DFT results

ordered Mg0.5Zn0.5Sn2O5 [Amm2, orthorhombic], -1% (001) biaxial strain; r2SCAN; mean electron mass: 0.27 m_e
Pb2TiSiO6 [Fm-3m]; r2SCAN; computed band gap: 2.0 eV
TaMo [Cmmm, orthorhombic], fixed WMo cell; PBE; density of states within about 0.2 eV of the Fermi level: 0.649 states/eV per atom; mean Fermi velocity: 7.128 10⁵ m/s
RbAgO [P4/nmm, tetragonal]; PBEsol; mean electron mass: 0.64 m_e
Cs3BiSbI9 [P3m1], on the lattice of Cs3BiSbBr9; HSE06@PBE; computed band gap: 1.8 eV
CrVBi2 [P-3m1, trigonal]; PET-OMat-S (machine-learned potential); shear modulus (Hill average): 31.03 GPa; Young's modulus (Hill average): 81.35 GPa; elastic constant C11: 97.57 GPa; elastic constant C12: 60.17 GPa; elastic constant C13: 58.45 GPa; elastic constant C33: 95.50 GPa
TaS2 [R-3m, rhombohedral]; r2SCAN+rVV10; density of states within about 0.2 eV of the Fermi level: 0.487 states/eV per atom; mean Fermi velocity: 5.432 10⁵ m/s
LuAl3O6 [R3, rhombohedral], +0.75% (11-20) biaxial strain; PBEsol; computed smallest direct gap: 4.765 eV